## NbSn2S6 [P-3m1], on the lattice of VSn2S6
DFT (PBEsol) results
electronic DOS in a window of about ±0.2 eV centered on the Fermi energy: 0.257 states/eV per atom

## Ag3Bi [P-6m2]
DFT (PBEsol) results
electronic DOS in a window of about ±0.2 eV centered on the Fermi energy: 0.361 states/eV per atom
average Fermi velocity: 9.168 10⁵ m/s
ΔE relative to Pm-3m: 125.9 meV atom⁻¹